DFT results

ZnCd4S4Se [R3m]
functional: PET-MAD-S 1.6 (machine-learned potential)
B0: 60 GPa

wurtzite BP
functional: DFT (PBEsol)
c44: 133.6 GPa
ν_VRH: 0.135
longitudinal wave velocity of the polycrystalline aggregate: 11.37 km/s
polycrystalline transverse sound velocity: 7.380 km/s
Debye temperature derived from elastic moduli: 1066 K
measured: BP (F-43m): Poisson's ratio = 0.19, Debye temperature = 985 K

GePb2Si2C4Sn [P1]
functional: PET-MAD-S 1.6 (machine-learned potential)
min. optical phonon freq. at Γ (imag. as negative): 85.32 cm⁻¹

TiHfSi2S8 [I-4m2], uniaxial [100] strain of -1.5%
functional: PBE0
calculated band gap: 2.6 eV